Simulation summary

compound	symmetry	system	functional	remark	result
BaSrTe2	R-3m	+3% uniaxial strain along [11-20], other dimensions held	PBEsol	-	energy relative to the unstrained cell 6.007 meV/atom; uniaxial stress, positive in tension 1.606 GPa
CuAgIn2Se2Te2	P1	+0.75% shear strain between [010] and [100]	PBEsol+D3	-	energy relative to the unstrained cell 0.110 meV/atom; shear stress 0.166 GPa
zinc telluride	-	+0.75% shear strain between [110] and [001]	OFR2	-	energy relative to the unstrained cell 0.355 meV/atom; shear stress 0.244 GPa
half-Heusler ErPtBi	-	-1% biaxial strain in the (001) plane	CHGNet 0.3.0 (machine-learned potential)	-	energy relative to the unstrained cell 0.993 meV/atom; mean in-plane stress, positive in tension -0.639 GPa
Ru2RhNiAl4	Pmm2	-2% uniaxial strain along [100]	r²SCAN	-	energy relative to the unstrained cell 4.800 meV/atom; uniaxial stress, positive in tension -5.987 GPa
HgInPTe	R3m	+3% biaxial strain in the (10-10) plane	r²SCAN	-	energy relative to the unstrained cell 15.15 meV/atom; mean in-plane stress, positive in tension 2.630 GPa
SnPtS4	P-3m1	+1.5% uniaxial strain along [1-100]	r²SCAN+D3(BJ)	-	energy relative to the unstrained cell 2.122 meV/atom; uniaxial stress, positive in tension 2.206 GPa
AlBPSb	P3m1	+2% biaxial strain in the (0001) plane, other dimensions held	r²SCAN	-	energy relative to the unstrained cell 11.01 meV/atom; mean in-plane stress, positive in tension 4.357 GPa
post-perovskite magnesium metasilicate	-	-1% uniaxial strain along [010]	PBEsol	-	energy relative to the unstrained cell 1.103 meV/atom; uniaxial stress, positive in tension -3.881 GPa
PbSnSSe	P2/m	+1.6% biaxial strain in the (010) plane	MACE-MPA-0 (machine-learned potential)	-	energy relative to the unstrained cell 3.490 meV/atom; mean in-plane stress, positive in tension 1.244 GPa
β-bismuth tetratitanate	-	-2% biaxial strain in the (001) plane	r²SCAN	-	energy relative to the unstrained cell 8.836 meV/atom; mean in-plane stress, positive in tension -5.872 GPa
fergusonite yttrium tantalate	C2/c	+1% uniaxial strain along [100]	PET-OMAD-S (machine-learned potential)	-	energy relative to the unstrained cell 0.731 meV/atom; uniaxial stress, positive in tension 1.907 GPa
Cs2PtF4Cl2	I4/mmm	-2% uniaxial strain along [001]	r²SCAN	-	energy relative to the unstrained cell 0.602 meV/atom; uniaxial stress, positive in tension -0.437 GPa
L12 titanium trialuminide	Pm-3m	+0.5% uniaxial strain along [110]	MEAM (force field)	-	energy relative to the unstrained cell 0.191 meV/atom; uniaxial stress, positive in tension 0.740 GPa
SrCu2O2	I41/amd	+0.8% uniaxial strain along [110]	rigid-ion Morse (force field)	doubtful: it relaxed to a cell whose proportions differ from the given one's by over 8%	energy relative to the unstrained cell 0.125 meV/atom; uniaxial stress, positive in tension 0.371 GPa
CsRb3TeHI	Imm2	+4.5% shear strain between [100] and [010]	PBEsol	-	energy relative to the unstrained cell 1.598 meV/atom; shear stress 0.278 GPa
IrPdCuGa	F-43m	+2% biaxial strain in the (001) plane, other dimensions held	PET-MAD-S 1.6 (machine-learned potential)	-	energy relative to the unstrained cell 13.70 meV/atom; mean in-plane stress, positive in tension 7.814 GPa
ScCu2GaO4	P-3m1	+0.75% biaxial strain in the (0001) plane	r²SCAN	-	energy relative to the unstrained cell 0.914 meV/atom; mean in-plane stress, positive in tension 1.968 GPa
β-gallium nitride	-	+1.5% shear strain between [110] and [001]	GFN1-xTB (tight binding)	-	energy relative to the unstrained cell 0.637 meV/atom; shear stress 1.045 GPa
InGa2P2As	I-4m2	+2.4% biaxial strain in the (001) plane	r²SCAN	-	energy relative to the unstrained cell 9.078 meV/atom; mean in-plane stress, positive in tension 2.633 GPa
MgZn2SeTe2	P3m1	+3.6% uniaxial strain along [0001]	LDA	-	energy relative to the unstrained cell 8.278 meV/atom; uniaxial stress, positive in tension 2.886 GPa
α-Bi2SeO5	Aem2	+4.5% biaxial strain in the (001) plane, other dimensions held	rVV10	-	energy relative to the unstrained cell 17.66 meV/atom; mean in-plane stress, positive in tension 3.121 GPa
cotunnite hafnium oxide	Pnma	-2% uniaxial strain along [010]	PET-OMat-S (machine-learned potential)	-	energy relative to the unstrained cell 3.204 meV/atom; uniaxial stress, positive in tension -5.227 GPa
BaCu2GeSe4	I222	+1.5% biaxial strain in the (001) plane, other dimensions held	PET-MAD-S 1.6+D3(BJ) (machine-learned potential)	-	energy relative to the unstrained cell 3.254 meV/atom; mean in-plane stress, positive in tension 1.330 GPa